Calculated properties

compound, space group, functional, result
CoSnAl2, Cmcm, r2SCAN meta-GGA, elastic Debye temperature 404.1 K
MgTe, P42/mnm, DFT (PBEsol), onset of strong absorption (10 per μm) 3.304 eV; reflectance at 589 nm 21.02 %; refractive index at 589 nm 2.693; extinction coefficient at 589 nm 0.000; refractive index at 193 nm 1.410; extinction coefficient at 193 nm 2.335